We ran PBEsol + Landauer transport on Cl substituting for Al at the Σ3 (111)[1-10] symmetric tilt grain boundary in CsCl-type NiAl (solute coverage 7.04 atoms/nm²) (remark: the same calculation in r2SCAN missed its lab check on pure metals' clean boundaries; the solute changed the boundary's structure; the solute may have parted the grains; may not be converged) and found that its segregation-induced change in GB specific resistance is 4.55 fΩ m², its RA product is 5.23 fΩ m², its average probability of electron reflection is 85.0 % and its conductance per area from the Landauer formula is 0.1626 ×10¹⁵ S/m².

We ran LAK + Landauer transport on O solute at the Σ9 (221)[1-10] STGB in fcc Cu (at interstitial sites, 1.3 atoms nm⁻² of solute) (remark: the same calculation in r2SCAN missed its lab check on pure metals' clean boundaries) and found that its segregation-induced change in GB specific resistance is 0.12 fΩ m², its RA product is 0.374 fΩ m², its average probability of electron reflection is 29.8 % and its conductance per area from the Landauer formula is 0.7974 ×10¹⁵ S/m².

We ran PBEsol + Landauer transport on Ta segregated to the Σ7 (21-30)[0001] symmetric tilt GB in hexagonal close-packed Ru (substituted for Ru, areal solute concentration 1.64 atoms/nm²) (remark: the same calculation in r2SCAN missed its lab check on pure metals' clean boundaries; may not be converged) and found that its segregation-induced change in GB specific resistance is 0.060 fΩ m², its RA product is 0.640 fΩ m², its average probability of electron reflection is 48.3 % and its conductance per area from the Landauer formula is 0.7548 ×10¹⁵ S/m².

When S at the Σ9 (221)[1-10] symmetric tilt grain boundary in bcc Mo (substituted for Mo, areal solute concentration 3.36 atoms/nm²) is calculated with PBEsol + Landauer transport (remark: the same calculation in r2SCAN missed its lab check on pure metals' clean boundaries; may not be converged), the segregation-induced change in GB specific resistance is 0.19 fΩ m², the RA product is 1.04 fΩ m², the average probability of electron reflection is 56.2 % and the conductance per area from the Landauer formula is 0.5425 ×10¹⁵ S/m².

When an C interstitial at the Σ3 (111)[1-10] symmetric tilt grain boundary of CsCl-type RuAl (solute coverage 3.24 atoms/nm²) is calculated with r²SCAN + Landauer transport (remark: this method missed its lab check on pure metals' clean boundaries; the solute hardly binds there; the solute's site lies off the boundary plane; the functionals differ widely on the added resistance; may not be converged), the segregation-induced change in GB specific resistance is 0.040 fΩ m², the RA product is 1.55 fΩ m², the average probability of electron reflection is 68.2 % and the conductance per area from the Landauer formula is 0.4407 ×10¹⁵ S/m².

We ran r²SCAN + Landauer transport on O at the Σ5 (310)[001] symmetric tilt grain boundary of Rh (fcc) (at interstitial sites, 4.38 atoms nm⁻² of solute) (remark: this method missed its lab check on pure metals' clean boundaries; the solute changed the boundary's structure; the functionals differ widely on the added resistance; may not be converged) and found that its segregation-induced change in GB specific resistance is 0.037 fΩ m², its RA product is 0.562 fΩ m², its average probability of electron reflection is 57.1 % and its conductance per area from the Landauer formula is 1.016 ×10¹⁵ S/m².